With DFT-r2SCAN, we obtain for Ni3Ti-type TiPd3 (at a temperature of 600 K) (remark: metallic, and in good metals electrons carry most of the heat; by r2SCAN, their part is 20 W/(m K) at 300 K; the lattice part leaves out scattering by electrons, so may be too high) a lattice thermal conductivity (a) of 2.2 W/(m K), a lattice thermal conductivity (b) of 2.2 W/(m K) and a lattice thermal conductivity (c) of 2.0 W/(m K). With DFT-r2SCAN, we obtain for Ba3MgTaNbO9 [P3m1, #156] (at a temperature of 300 K) a lattice thermal conductivity (a) of 5.3 W/(m K), a lattice thermal conductivity (b) of 5.3 W/(m K) and a lattice thermal conductivity (c) of 4.7 W/(m K). Calculations on FeRh2Se4 [C2/m, #12] (at a temperature of 600 K) with DFT-r2SCAN yield a lattice thermal conductivity of 1.5 W/(m K), an isotopically pure lattice thermal conductivity of 1.5 W/(m K), a lattice thermal conductivity in 100 nm grains of 1.3 W/(m K), a lattice thermal diffusivity of 0.70 mm²/s, an isochoric heat capacity of 2.14 MJ/(m³ K) and a heat capacity weighted anharmonic linewidth percent of frequency of 5.2. Calculations on Cu6GeNbS8 [P63mc, #186] (at a temperature of 600 K) with DFT-r2SCAN (remark: metallic, and in good metals electrons carry most of the heat; the lattice part leaves out scattering by electrons, so may be too high) yield a lattice thermal conductivity of 2.2 W/(m K), an isotopically pure lattice thermal conductivity of 2.2 W/(m K), a lattice thermal conductivity in 100 nm grains of 1.4 W/(m K), a lattice thermal diffusivity of 1.0 mm²/s, an isochoric heat capacity of 2.13 MJ/(m³ K) and a heat capacity weighted anharmonic linewidth percent of frequency of 7.7. Calculations on NbOBr2 [C2, #5] (at a temperature of 600 K) with r2SCAN+rVV10 yield a lattice thermal conductivity of 3.9 W/(m K), an isotopically pure lattice thermal conductivity of 4.0 W/(m K), a lattice thermal conductivity in 100 nm grains of 3.4 W/(m K), a lattice thermal diffusivity of 2.3 mm²/s, an isochoric heat capacity of 1.75 MJ/(m³ K) and a heat capacity weighted anharmonic linewidth percent of frequency of 4.8. Calculations on chalcopyrite-type ZnSnP2 (at a temperature of 600 K) with DFT-r2SCAN yield a lattice thermal conductivity of 16 W/(m K), an isotopically pure lattice thermal conductivity of 17 W/(m K), a lattice thermal conductivity in 100 nm grains of 6.9 W/(m K), a lattice thermal diffusivity of 9.3 mm²/s, an isochoric heat capacity of 1.78 MJ/(m³ K) and a heat capacity weighted anharmonic linewidth percent of frequency of 0.99. Calculations on Sr3Ga3Ge2NbO14 [P321, #150] (at a temperature of 600 K) with DFT-r2SCAN yield a lattice thermal conductivity of 1.3 W/(m K), an isotopically pure lattice thermal conductivity of 1.3 W/(m K), a lattice thermal conductivity in 100 nm grains of 1.2 W/(m K), a lattice thermal diffusivity of 0.46 mm²/s, an isochoric heat capacity of 2.81 MJ/(m³ K) and a heat capacity weighted anharmonic linewidth percent of frequency of 6.8. With DFT-r2SCAN, we obtain for BaSrZn2O2Te2 [P3m1, #156] (at a temperature of 300 K) a lattice thermal conductivity (a) of 5.1 W/(m K), a lattice thermal conductivity (b) of 5.1 W/(m K) and a lattice thermal conductivity (c) of 1.6 W/(m K). With DFT-r2SCAN, we obtain for ZnMnAlS4 [Imma] (at 600 K) (remark: metallic, and in good metals electrons carry most of the heat; the lattice part leaves out scattering by electrons, so may be too high) a lattice thermal conductivity (a) of 3.6 W/(m K), a lattice thermal conductivity (b) of 3.8 W/(m K) and a lattice thermal conductivity (c) of 4.0 W/(m K). Calculations on PdZrF6 [P-31c] (at 300 K) with DFT-r2SCAN yield a lattice thermal conductivity (a) of 2.1 W/(m K), a lattice thermal conductivity (b) of 2.1 W/(m K) and a lattice thermal conductivity (c) of 3.6 W/(m K). Calculations on InAsS4 [I-4, #82] (at a temperature of 600 K) with r2SCAN+rVV10 yield a lattice thermal conductivity of 1.2 W/(m K), an isotopically pure lattice thermal conductivity of 1.2 W/(m K), a lattice thermal conductivity in 100 nm grains of 0.97 W/(m K), a lattice thermal diffusivity of 0.76 mm²/s, an isochoric heat capacity of 1.59 MJ/(m³ K) and a heat capacity weighted anharmonic linewidth percent of frequency of 3.5. With r2SCAN+rVV10, we obtain for Ba2HfSe2S2 [I4/mmm] (at 300 K) a lattice thermal conductivity (a) of 2.7 W/(m K), a lattice thermal conductivity (b) of 2.7 W/(m K) and a lattice thermal conductivity (c) of 1.4 W/(m K). With DFT-r2SCAN, we obtain for Cr2VS4 [C2/m, #12] (at a temperature of 600 K) a lattice thermal conductivity (a) of 5.2 W/(m K), a lattice thermal conductivity (b) of 7.6 W/(m K) and a lattice thermal conductivity (c) of 6.6 W/(m K). Calculations on NiGeF6 [P-31c] (at 300 K) with r2SCAN+U yield a lattice thermal conductivity (a) of 8.1 W/(m K), a lattice thermal conductivity (b) of 8.1 W/(m K) and a lattice thermal conductivity (c) of 10 W/(m K). Calculations on akimotoite (MgSiO3) (at a temperature of 300 K) with DFT-r2SCAN yield a lattice thermal conductivity of 25 W/(m K), an isotopically pure lattice thermal conductivity of 26 W/(m K), a lattice thermal conductivity in 100 nm grains of 16 W/(m K), a lattice thermal diffusivity of 8.6 mm²/s, an isochoric heat capacity of 2.97 MJ/(m³ K) and a heat capacity weighted anharmonic linewidth percent of frequency of 0.87. In the lab, MgSiO3 (enstatite, Pbca) shows a thermal conductivity of 4.34 W/(m K) (293 K). Calculations on Cu3Cr8SnS16 [R3m] (at 600 K) with DFT-r2SCAN (remark: metallic, and in good metals electrons carry most of the heat; the lattice part leaves out scattering by electrons, so may be too high) yield a lattice thermal conductivity (a) of 5.4 W/(m K), a lattice thermal conductivity (b) of 5.4 W/(m K) and a lattice thermal conductivity (c) of 5.7 W/(m K).